Simulation summary

At the SCAN+rVV10 level, CSi3 (space group P-6m2, hexagonal) (biaxially strained by +0.75% in the (0001) plane) shows a N(E) within ~0.2 eV of E_F of 0.120 states/eV per atom, a strain energy E_s of 1.327 meV per atom and an average in-plane stress (tensile positive) of 2.051 GPa. At the DFT (PBEsol) level, Ga3P2N (space group P3m1, trigonal) shows a volume per atom of 17.1 Å³/atom. At the PET-MAD-S 1.6 (machine-learned potential) level, FrCdI3 (space group Pm-3m) shows a ν (Hill average) of 0.278, an aggregate compressional wave velocity V_P of 2.557 km s⁻¹, a shear sound speed (polycrystalline) of 1.419 km s⁻¹ and a θ_D from the mean sound velocity of 134.6 K. According to hybrid DFT (HSE06), AlZn3 (space group R-3m, rhombohedral) (+3% equibiaxial strain in (0001), other strain components zero) (remark: doubtful: it relaxed to a cell whose proportions differ from the given one's by over 8%; without LO-TO splitting) has a highest optical phonon frequency at Γ of 266 cm-1. According to Stillinger-Weber (force field), ordered CdS0.75Te0.25 (space group P3m1, trigonal) has a lowest Γ-point phonon frequency excluding acoustic modes (imaginary reported as negative) of 49.64 cm-1. According to DFT (PBEsol), K2Mg2PAs (space group P4mm, tetragonal) has a G_VRH of 20.60 GPa, a Hill-averaged Young's modulus of 50.61 GPa, a stiffness matrix element C11 of 74.35 GPa, a stiffness matrix element C12 of 8.79 GPa and a stiffness matrix element C13 of 17.78 GPa. According to r2SCAN50+SOC, ZnHg3S3Se (space group R3m, rhombohedral) has a calculated E_g of 2.51 eV. According to DFT (PBEsol), InCl (space group Cmcm) (+1.5% biaxial strain in the (001) plane) has a strain energy E_s of 0.717 meV per atom and an average in-plane stress (tensile positive) of 0.270 GPa. At the optPBE-vdW level, RuPtO4 (space group Cmmm, orthorhombic) (6 GPa) (remark: without LO-TO splitting) shows a highest optical phonon frequency at Γ of 725 cm-1. At the Stillinger-Weber (force field) level, Hg2CdSeTe2 (space group Imm2) (at 3 GPa) shows a volume per atom of 29.9 Å³/atom. At the DFT (LDA) level, MgCdHg3O5 (space group P1, triclinic) shows an E_f of -0.97 eV atom⁻¹. According to DFT (r2SCAN), palmierite-type Ba3V2O8 (4 GPa) has a ΔV/V of -4.467 %. At the HISS level, ordered Mo0.5W1.5Nb (space group P4/mmm, tetragonal) shows a calculated E_g of 0.00 eV. At the DFT (r2SCAN) level, Z-phase TaCrN (space group P4/nmm, tetragonal) (biaxially strained by -0.5% in the (100) plane) shows a N(E) within ~0.2 eV of E_F of 0.338 states/eV per atom, a strain energy E_s of 0.970 meV per atom and an average in-plane stress (tensile positive) of -2.911 GPa. At the rVV10 level, In2Ga2STe2Se (space group Pm, monoclinic) shows a G_VRH of 12.90 GPa, a Hill-averaged Young's modulus of 33.17 GPa, a maximum phonon frequency at Γ (simulation cell) of 259.7 cm-1, an enthalpy of mixing ΔH_mix from the Pm end members In2Ga2SSe3 and In2Ga2STe3 of -3.198 meV per atom and a ν (Hill average) of 0.285. According to DFT (r2SCAN), ZrPdAg2 (space group I4/mmm, tetragonal) has a lowest Γ-point phonon frequency excluding acoustic modes (imaginary reported as negative) of 109.3 cm-1, a ρ_ph(300 K) in the ab plane of 40.15 uOhm cm, a phonon resistivity ρ_ph parallel to c at T = 300 K of 127.5 uOhm cm, an electron-phonon coupling strength λ of 0.589 and an electron mean free path (EMFP) at 300 K of 4.836 nm.